Computed values

Zn₄Se₃Te (No. 121); DFT-PBEsol; mean atomic volume: 24 A^3/atom
C40 TaGe₂, Na_Ta, 16.7% Na substitution; DFT-PBEsol; electronic DOS in a window of about ±0.4 eV centered on the Fermi energy: 0.347 states/eV per atom